Calculated properties

NH<sub>2</sub>/NH-terminated β-Si<sub>3</sub>N<sub>4</sub>(0001) with 6.0 NH<sub>2</sub> nm⁻² and 6.0 NH nm⁻², Ge atom (bonded to 4 Cl, and to N of the surface) of intact adsorbed GeCl4, coverage 0.67 × 10¹⁴ cm⁻² / r2SCAN ΔSCF on r2SCAN+rVV10 geometries (remark: not checked against measurements; a 3p hole stands in for the 3d one; a bond of the surface opens) / Ge 3d5/2 core-level shift with respect to Ge bound to 4 Cl atoms in gaseous GeCl<sub>4</sub>: -4.01 eV / initial-state component of the Ge 3d5/2 binding energy shift with respect to Ge coordinated by 4 Cl atoms in gaseous GeCl<sub>4</sub>: -2.80 eV / Ge 3d5/2 core-level shift minus its initial-state part, relative to Ge bonded to 4 Cl in gas-phase GeCl<sub>4</sub>: -1.21 eV
rock salt GaN with Mg on 4.17% of the cation sites and Ti on 4.17% of the cation sites, stress-free, one quasi-random Ga44Mg2Ti2N48 cell / GGA-PBEsol (remark: not checked against measurements) / unit-cell parameter a: 4.227 angstrom
α-Ga2O3 (space group R-3c), interstitial Ti / r2SCAN with HSE06 band edges + a hydrogenic model with r2SCAN's band mass (remark: a lower state may be missing; not converged with the cell's size; less sure for a partly filled d or f shell; the host's gap may be too narrow) / ε(2+/1+) − E<sub>v</sub>: 4.57 eV / E<sub>c</sub> − ε(2+/1+): 0.07 eV / ε(1+/0) − E<sub>v</sub>: 4.62 eV / donor ionization energy (1+/0): 0.02 eV
clean Si(001)-2x1, reaction AsH3(g) → AsH2* + H* (dissociative adsorption) at neighbouring atoms of two dimers in one row (bare Ge and bare Ge), periodic surface cell, 2.36 nm² / transition-state theory on HSE06-D3(BJ)//r2SCAN+rVV10 (remark: r2SCAN+rVV10 missed its lab check on barriers; a state with two lone dangling bonds may have a lower, spin-polarized form) / log rate (base 10, s⁻¹ per free site) with the gas at 1 Torr as the initial state, at 1000 °C: 4.4 / log10 of the rate coefficient in s⁻¹ for crossing the barrier out of the adsorbed state at 400 °C: 8.9 / log10 of the rate coefficient in s⁻¹ for crossing the barrier out of the adsorbed state at 600 °C: 9.7 / log10 of the rate coefficient in s⁻¹ for crossing the barrier out of the adsorbed state at 800 °C: 10.2 / log10 of the rate coefficient in s⁻¹ for crossing the barrier out of the adsorbed state at 1000 °C: 10.5
aqueous cleavage of the Si-O bond of Si(OH)2-O in the ring Si(OH)2O(SiH2O) (a cluster model of strained SiO2) by water, 3 additional explicit water molecules, pure water, associative mechanism / PBE0-D3(BJ)/SMD//B3LYP-D4 (remark: this method missed its lab check; the change with temperature is unreliable) / log₁₀(k<sub>TST</sub>/s⁻¹) per bond (pure H₂O, 80 °C): 7.4 / log₁₀(k<sub>TST</sub>/s⁻¹) per bond (pure H₂O, 160 °C): 6.7
4H-SiC (space group P6<sub>3</sub>mc), Si monovacancy, 4H, Si(k) site, q = -3, S = 1/2, approx. Cs symmetry / r2SCAN on HSE06 geometries / total spin population on the C atoms: 0.97 electrons / total spin population on the Si atoms: 0.03 electrons
P42/nmc-phase ZrO<sub>2</sub> with 6.25% Ge cation substitution and uncompensated vacancies on 3.12% of the O sites, no applied stress, one SQS realization with cell contents Zr<sub>30</sub>Ge<sub>2</sub>O<sub>62</sub> / LDA (remark: the same calculation in r2SCAN+rVV10 missed its lab check) / ε<sub>r</sub>^S (static, mean): 37.1 / lowest principal clamped static permittivity ε^S: 22.0 / middle eigenvalue of the static dielectric tensor at fixed strain: 40.6 / maximum principal value of the clamped static dielectric tensor (constant strain): 48.6
the gas-phase dissociative electron attachment e⁻ + VCl3(NHMe) → VCl2(NHMe) + Cl⁻ / r2SCAN-D4//ωB97X-D3(BJ) (remark: not checked against measurements) / 0 K thermochemical threshold energy: 0.23 eV
gaseous WBr3⁺, triplet, cation of: tungsten tribromide / r2SCAN-D4//ωB97X-D3(BJ) (remark: the singlet is spin-contaminated, so the true gap may differ much; a ground state's spin is unsure) / singlet–triplet electronic energy gap (E<sub>S</sub> − E<sub>T</sub>): 0.07 eV
amorphous indium gallium oxide with an atomic In:Ga ratio of 1:5, Ga atom (bonded to 4 O; 3.99 Å from the defect) at an O vacancy holding one H (charge +1; as H on metal; the missing O was bonded to 1 In and 2 Ga; nearest metals Ga at 1.8 Å, In at 2.2 Å, Ga at 2.3 Å, Ga at 3.4 Å and Ga at 3.7 Å) / LAK on r2SCAN geometries (remark: such values missed their lab check; a learned potential made the glass) / ⁷¹Ga quadrupole coupling constant (C_Q): 22.3 MHz
[MoCl(OH)<sub>4</sub>(H<sub>2</sub>O)]⁻(aq), distorted octahedral, triplet / ωB97M-V/SMD//B3LYP-D4 with no outer waters / Mo charge in Knizia's intrinsic atomic orbital scheme: 1.60 e / q<sub>IAO</sub>(Cl ligand): -0.67 e / average OH ligand charge (IAO): -0.51 e / net charge on the water ligand from IAO population analysis: 0.12 e / highest IAO charge on any H atom: 0.427 e / Mo spin population: 1.86
(100) slab in vacuum with 5 cation layers cleaved from bulk rock-salt MgO (space group Fm-3m), nothing adsorbed on either face / r2SCAN+rVV10 (remark: not checked against measurements; the k-mesh can miss a band edge) / E<sub>ea</sub> relative to the bulk conduction-band edge (mean of both sides): -0.29 eV
antipolar o-ZrO<sub>2</sub> (Pbca) with 3.12% Ba cation substitution compensated by 1.56% vacancies on the O sublattice, coherent with the (111) plane of the polar phase at -3% biaxial strain, in its own most stable orientation, one SQS supercell (Zr<sub>31</sub>BaO<sub>63</sub>) / r²SCAN (remark: not checked against measurements) / total energy difference with respect to the Pca2_1 ferroelectric film: -30.7 meV per formula unit
freestanding (100)-oriented monoclinic Hf<sub>0.5</sub>Zr<sub>0.5</sub>O<sub>2</sub> (P21/c) thin film with a thickness of 6 cation layers, alternating Hf/Zr planes, under +3% in-plane biaxial strain, no adsorbates / r2SCAN+rVV10 (remark: not checked against measurements; the k-mesh can miss a band edge) / ionisation energy (mean of both faces): 7.58 eV / E<sub>vac</sub> − E<sub>CBM</sub> averaged over both faces: 3.68 eV / calculated band gap (counting any surface states): 3.89 eV
the reaction cyclo[CCHCHCHCH]* → cyclo[CCCHCHCH]* + H* on Ni/Si-terminated NiSi(111) precovered with 13.0 Si per nm², 1.16 nm² cell / RPBE//rev-vdW-DF2 / transition-state energy relative to the adsorbed reactant: 1.21 eV / reverse activation energy relative to the separately adsorbed products: 1.62 eV / coverage-induced shift of the transition-state energy from its clean-surface value, both relative to the gas phase: 0.65 eV
the aqueous cleavage of the Si-H bond of SiF3-H by F⁻, 3 further explicit waters, etchant at 1 mol/L, associative path / ωB97M-V/SMD//B3LYP-D4 (remark: this method missed its lab check; the change with temperature is unreliable) / Gibbs free energy barrier at 80 °C (largest rise from the reactants or any preceding minimum): 79.3 kJ mol⁻¹ / log10 of the per-bond transition state theory rate in s⁻¹ at 80 °C in 1 M etchant: 1.1